| crystal | space group | system | functional | remark | result |
|---|---|---|---|---|---|
| La–Ce co-doped polar o-phase ZrO2 (Pca2_1) with La on 12.5% and Ce on 6.25% of cation sites, compensated by vacancies on 3.12% of O sites | - | unstressed, one Zr26La4Ce2O62 SQS, uniform polarization inversion, polar → tetragonal → reversed polar | HSE06 on r²SCAN+rVV10 geometries | not checked against measurements; the polar phase is strongly distorted; the reversed state isn't stable | barrier to reach the tetragonal phase 5.5 meV per formula unit |
| reaction Mo(PhMe)2(g) + 28/3 O3(g) → Mo(s) + 14 CO2(g) + 8 H2(g) | - | - | CCSD(T) with measured sublimation enthalpies | - | reaction enthalpy at 298 K -73.77 eV |
| Ti | P6_3/mmc | F interstitial at the 1/3⟨11-20⟩{1-100} edge dislocation, slip vector 1/3⟨11-20⟩, slip plane (1-100), dislocation line parallel to [0001], linear defect density 1 per 9.2 Å | PBEsol | - | distance from F to its nearest atom (at the core) 2.14 Å; Löwdin charge of F (at the core) -0.40 e; distance of its best site from the core's centre 4.3 Å; excess Voronoi volume of its best site in the clean core 4.2 % |
| reaction CoOBr(g) → CoBr(g) + O(g) | - | - | B2GP-PLYP-D3(BJ)//ωB97X-D3(BJ) | not checked against measurements; spin-contaminated; an electronic state is unsure | bond dissociation energy at 0 K 4.84 eV |
| W vacancy in a stack of amorphous SiO2 between W(110) electrodes with 1.8 more O per nm² | - | interface 1, electrode-side interfacial plane, coordination 2 O + 8 W, 8.8×10^13 cm^-2 | LAK | one site in one model; not checked against measurements | formation energy at the electrode's Fermi level (against bcc W) 1.08 eV |
| reaction Co(acac)3* → Co(CH3C(O)CHC(CH2)O)(acac)2* + H* on Si-terminated CoSi2(111) | - | acac: acetylacetonate | RPBE//rev-vdW-DF2 | this method puts whole depositions too far uphill | reaction energy (each species adsorbed separately) -0.08 eV |
| third transition state in the aqueous cleavage of the Si-O bond of Si(OSiH3)3-OH (a cluster model of SiO2) by HF with H3PO4 | - | 3 further explicit waters, etchant at 1 mol/L, its parts already together, associative path; at this point: 2 H transfers | B3LYP-D4/C-PCM | - | Si-O distance (bond to the leaving group) 1.683 Å; magnitude of the imaginary frequency 226 cm-1 |
| α-quartz SiO2(0001) with 9.7 geminal silanols per nm² | - | etch step (*O)2Si(OH)2 + HF(g) → (*O)SiF(OH)2 + *OH (HF breaking the Si-O back bond, with a neighbouring group of the surface as the proton's relay), 1.44 nm² cell | RPBE//r²SCAN+rVV10 | r2SCAN+rVV10 missed its lab check on barriers; a higher saddle may lie on the way | activation barrier (from the adsorbed state) 2.04 eV; transition-state energy (relative to the separated reactants) 1.75 eV; reverse barrier 0.96 eV |
| a free-standing (010) film of 6 cation layers cut from polar orthorhombic (Pca21) HfO2 | - | polar axis c, with 1 HF taken up on each face per 26 Å² cell | HSE06 on r²SCAN+rVV10 geometries | not checked against measurements; sensitive to the arrangement of H; the k-mesh can miss a band edge | ionisation energy (mean of both faces) 8.96 eV; electron affinity (mean of both faces) 2.96 eV; theoretical band gap (counting any surface states) 6.01 eV |
| amorphous mixed oxide of indium, gallium and zinc in the atomic proportions 5:1:6 | - | Zn atom (neighbours O at 1.95, 1.96 and 2.06 Å; H at 1.69 Å; nearest metal Zn at 2.74 Å; 1.69 Å from the defect) at an O vacancy holding one H (charge +1; as H on metal; the missing O was bonded to 2 In and 2 Zn; nearest metals Zn at 2.2 Å, In at 2.2 Å, Zn at 2.6 Å, Zn at 2.6 Å and In at 2.7 Å) | r²SCAN | such values missed their lab check; a learned potential made the glass; the sign means little, as η is near 1 | quadrupole coupling C_Q of ⁶⁷Zn 12.5 MHz; field-gradient asymmetry η 0.90 |
| addition RuOF4(g) + BH3(g) → RuH(BH2O)F4(g) | - | - | ωB97X-D3(BJ) (ωB97X-V for some structures) | spin-contaminated; a species has a lower, rearranged form | reaction entropy at 298 K and 1 bar -71.1 J/(mol K); zero-point contribution to the reaction enthalpy -3.7 kJ/mol |
| bare Ru(0001) versus methylated amorphous SiO2 (a model of SiOCH), with 2.8 Si-CH3 and 1.4 OH per nm² | - | initial uptake of bis(ethylcyclopentadienyl)ruthenium after the inhibitor 1,2-ethanedithiol (100 Pa; a full layer wherever it stays), precursor at 10 Pa | transition-state theory on optB88-vdW//r²SCAN+rVV10 (no better than guessing on published processes) | r2SCAN+rVV10 missed its lab check on sticking probabilities; first steps on ideal surfaces, not a film's selectivity; one patch of a glass that a learned potential made; the slab may have a lower form; this approach missed its lab check on selectivity; uptake on Ru(0001) is rough; uptake on SiOCH may be too high | log10 of the uptake rate on Ru(0001) over that on SiOCH (250 °C) 8.2; log10 of the uptake rate on Ru(0001) over that on SiOCH (350 °C) 6.0 |
| clean ruthenium (0001) surface | - | bis(ethylcyclopentadienyl)ruthenium adsorbed on a full inhibitor layer of 1,2,4-triazole (bound by triazole → C2H3N3*; 3.8 per nm²), less one molecule per cell,, A = 1.57 nm², P = 10 Pa | transition-state theory on optB88-vdW//r²SCAN+rVV10 | not checked against measurements; with estimated vibrations | log10 of the equilibrium fractional coverage by the intact molecule, ignoring reactions (250 °C) -3.6 |
| LaCuPb | P6_3/mmc | r2SCAN-relaxed structure | HSE06 | - | product ρλ of resistivity and mean free path (constant mean free path, along a) 48.8 ×10⁻¹⁶ Ω m²; product ρλ of resistivity and mean free path (constant mean free path, along c) 86.0 ×10⁻¹⁶ Ω m²; product ρλ of resistivity and mean free path (constant mean free path, from the conductivity's mean over directions) 57.0 ×10⁻¹⁶ Ω m² |
| fcc Rh(100) covered by a random lattice gas of Rh adatoms at 0.75 monolayer coverage | - | sample-averaged (N = 2), 116 Å² surface area per cell | r²SCAN + Boltzmann transport | this method missed its lab check | diffuseness 1 - p of electron scattering (share of drift momentum lost, 0 if specular) 0.855; added resistivity times thickness per surface of a thick film 5.69 μΩ cm nm |
| amorphous mixed oxide of indium, gallium and zinc in the atomic proportions 1:3:6 | - | O atom (neighbours Ga at 1.89 Å (which has 5 O), Ga at 1.90 Å (3 O), In at 2.16 Å (6 O), Zn at 2.32 Å (5 O); 3.0 Å from the defect) at an O vacancy holding one H (charge 0; as H on metal; the missing O was bonded to 1 Ga and 2 Zn; nearest metals Ga at 1.7 Å, Zn at 1.8 Å, Zn at 2.2 Å, Zn at 2.6 Å and Ga at 3.2 Å) | r²SCAN | a learned potential made the glass; this form is never the stable one in HSE06 | net s spin on the atom (in its PAW sphere) 0.004 electrons; net p spin on the atom (in its PAW sphere) 0.032 electrons |
| NbSi2 | P6222 | off-center H on Si's site | PBEsol + defect scattering theory | not checked against measurements; another form has nearly the same energy | residual resistivity in the dilute limit (averaged over directions) 36.8 μΩ cm per at.% |
| wurtzite Al0.75Sc0.25N alloyed with La at 16.7% of the cation sites | - | (0001) film, +2% epitaxial strain, one Al28Sc12La8N48 SQS supercell | LDA | not checked against measurements | longitudinal sound speed along c at open circuit 7.19 km/s |
| 4H-SiC | P63mc | Si on C's site, in its lowest form at each charge | r²SCAN | not checked against measurements | relaxation volume (charge 0) 15.8 Å³; slope of the formation energy with tensile biaxial strain in the (001) plane (charge 0) -405 meV/%; slope of the formation energy with tensile strain under uniaxial stress along [100] (charge 0) -162 meV/% |
| O-terminated TiN(111) with 1 ML O on the sites of the next N layer and H on 1/3 of the O atoms | - | reaction O-H* + Mo(MeCp)(CO)2(NO) → O-Mo(CO)2(NO)* + MeCpH (Mo(MeCp)(CO)2(NO) = dicarbonyl(methylcyclopentadienyl)(nitrosyl)molybdenum), 0.93 nm² supercell | RPBE//r²SCAN+rVV10 | not checked against measurements | reaction energy (from the separated reactants to the separated products) 0.30 eV |
| monoclinic ZrO2 | P21/c | vacancy of O next to a vacancy of O, charge -1, spin 1/2, on the O site with 4 Zr at a mean 2.21 Å and the O site with 4 Zr at a mean 2.21 Å, about Ci symmetry, nucleus: O with 3 Zr at 2.05 to 2.15 Å, 3.69 Å from the atom with the most spin, mean of 2 alike | PBEsol on HSE06 geometries | - | isotropic ¹⁷O hyperfine coupling a -2.08 MHz; axial ¹⁷O hyperfine coupling b (A∥ = a + 2b) -0.35 MHz; quadrupole coupling eQVzz/h of ¹⁷O -0.36 MHz; net spin on the atom (in its Voronoi cell) 0.013 electrons |
| InGaZnO4 in a low-density amorphous state at 4.75 g/cm³ | - | O atom (bonded to 1 In, 1 Ga and 1 Zn; 3.61 Å from the defect) at interstitial H (charge -1; as a hydroxyl; nearest metals Ga at 2.4 Å, Zn at 2.5 Å, In at 2.5 Å, Zn at 3.0 Å and In at 3.0 Å) | LAK on r²SCAN geometries | such values missed their lab check; a learned potential made the glass; it may ionize in a larger cell; metals trap two of the electrons, and in HSE06 such forms are almost never as stable as charge +1 | quadrupole coupling C_Q of ¹⁷O 4.62 MHz |
| corundum (Al2O3) | - | interstitial Rh (Rh_i), spin state with total moment 2 μB for defect charge +1 and 1 μB for defect charge 0 | HISS | such barriers missed their lab check, and real ones can be far lower | Marcus capture barrier (electron capture at charge +1) 0.07 eV; Marcus capture barrier (hole capture at charge 0) 2.07 eV |
| t-phase Hf0.5Zr0.5O2 (P42/nmc) with 6.25% Fe (cation-site basis) and 1.56% compensating O vacancies (O-site basis) | - | relaxed lattice parameters and positions (zero stress), one Hf15Zr15Fe2O63 SQS, no configurational averaging | LDA | not checked against measurements | shortest edge of the pseudocubic cell 5.014 Å; middle edge of the pseudocubic cell 5.015 Å; longest edge of the pseudocubic cell 5.096 Å |
| the gas-phase reaction CF3CHO → CF3CO + H | - | - | r²SCAN-D4//PBE0-D3(BJ) | not checked against measurements | reaction enthalpy at 298 K 369.2 kJ/mol |
| TiSi2 | Fddd | C54 crystal, b axis shortest and c longest, [010](001) shear loading, all stresses but the applied shear relaxed | r²SCAN | past the first instability in r2SCAN | shortest Si-Si distance (among the unstrained crystal's neighbours, at the highest stress) 2.48 Å; longest Si-Si distance (among the unstrained crystal's neighbours, at the highest stress) 2.78 Å; shortest Ti-Si distance (among the unstrained crystal's neighbours, at the highest stress) 2.51 Å; longest Ti-Si distance (among the unstrained crystal's neighbours, at the highest stress) 2.79 Å |
| gaseous Rh(O2CH)3 | - | name: tris(formato)rhodium | binary-encounter-Bethe (BEB) theory on Hartree-Fock orbitals with an ωB97M-V threshold | not checked against measurements; its ionization threshold is unsure; Hartree-Fock's electronic state may differ from DFT's | peak total electron-impact ionization cross section 16.8 Å²; electron energy at the peak of the ionization cross section 100 eV |
| Si(100)-(2×1), with one OH and one H on each dimer, and every OH on the same side of the row | - | reaction Mo(CO)6 → Mo(CO)5* + CO, 1.18 nm² cell, gas at 10 Pa | transition-state theory on r²SCAN+rVV10 | this method missed its lab check on sticking probabilities | Arrhenius activation energy of the reaction from the adsorbed state (250 °C) 1.30 eV; log10 of the prefactor of the reaction from the adsorbed state in s⁻¹ (250 °C) 12.8; log10 of the rate constant of the reaction from the adsorbed state in s⁻¹ (250 °C) 0.2; log10 of the reverse rate constant in s⁻¹ (250 °C) 8.4; log10 of the reaction probability per collision (250 °C) -13.1 |
| junction of two bcc W(110) electrodes separated by O at 15.8 atoms per nm² | - | written bottom/top, parallel close-packed rows | r²SCAN | an idealized interface | net Bader charge per area of the O -19.0 e/nm² |
| dimerized Ge(100)-(2×1) surface saturated with one H atom per dimer atom | - | reaction Ge-H* + SiH2Cl2 → Ge-SiH2Cl* + HCl, 1.28 nm² supercell | r²SCAN+rVV10 | - | H-Cl distance at the transition state (a bond that the reaction forms) 1.87 Å; Si-Ge distance at the transition state (a bond that the reaction forms) 2.74 Å; Ge-H distance at the transition state (a bond that the reaction breaks) 1.80 Å; Si-Cl distance at the transition state (a bond that the reaction breaks) 2.77 Å; lower bound on the transition state's imaginary frequency 536 cm-1 |
| superlattice of alternating (110) layers of perovskite SrTiO3 and CaHfO3 | - | 1 and 1 cation planes in turn, stress-free, space group Ccc2 | r²SCAN+rVV10 | not checked against measurements | mean bond length of Ti 1.924 Å; shortest bond of Ti 1.798 Å; effective coordination number of Ti 5; largest displacement of Ti from its ideal site 0.23 Å; largest displacement of O from its ideal site 0.48 Å |
| aqueous cleavage of the In-O bond of In(OH)2(H2O)-OGa(OH)2(H2O) (a cluster model of an oxide of In, Ga, Zn or Sn, such as IGZO or ITO) by HCl | - | 1 M pre-complexed etchant, +3 explicit H2O, new metal-ligand bond forms first | LC-ωPBE-D3(BJ)/SMD//B3LYP-D4 | this method missed its lab check; the metal has fewer neighbors than in many solids, so may react far more easily than its film; the metal may hold too few waters; ωB97M-V's barriers on metals are below measured ones; forms with a further bridge, which can be much lower, were left out | Gibbs energy barrier at 25 °C (largest rise from the reactants or any minimum reached first) 39.6 kJ/mol; log10 of the Eyring rate per bond in s⁻¹ (25 °C, 1 mol/L of preassociated etchant) 5.9 |